Simulation summary

compound & space group & case & theory & result \\
\hline
aluminium arsenide & F$\bar{4}$3m & As-core 90° Shockley partial with As on the Al site,, Burgers vector 1/6⟨112⟩, line along ⟨110⟩, glide plane (111), core structure: glide set, with the double-period reconstruction, one defect per 16.1 Å of line & DFT (r2SCAN) & distance from As to its nearest atom (in the bulk, charge +1) 2.55 Å; Löwdin charge of As (in the bulk, charge +1) 0.25 e; Hirshfeld moment of As (in the bulk, charge +1) 0.07 μB \\
InP & F-43m & As on P's site at the P core of the 30° Shockley partial, Burgers vector 1/6⟨112⟩, line along ⟨110⟩, glide plane (111), core structure: glide set, with its core atoms paired along the line, one defect per 16.7 Å of line & DFT (r2SCAN) & distance from As to its nearest atom (in the bulk, charge 0) 2.62 Å; Löwdin charge of As (in the bulk, charge 0) -0.26 e; relaxation volume (in the bulk, charge 0) 5.1 Å³ \\